{"formula": "O1 Zn1", "case": "copper–gallium defect pair (Cu_Zn–Ga_Zn), charge +1, spin 1/2, about C1 symmetry, nucleus: O with 1 Cu at 1.91 Å and 3 Zn at 1.98 to 1.99 Å, 1.91 Å from the atom with the most spin", "xc": "PBEsol on HSE06 geometries", "isotropic ¹⁷O hyperfine constant A_iso [MHz]": -33.1, "A_dip(¹⁷O) (A∥ = A_iso + 2A_dip) [MHz]": -21.8, "e²qQ/h for ¹⁷O [MHz]": -2.45, "Voronoi spin population of the atom [electrons]": 0.134}